formula  case  theory  remark  quadrupole coupling C_Q of ⁶⁷Zn [MHz]
low-density amorphous InGaZnO4 (4.75 g/cm³)  Zn atom (bonded to 4 O at 1.85 to 2.18 Å), quenched structure 3, no defects  HSE06 on r2SCAN geometries  such values missed their lab check; a learned potential made the glass  -37.2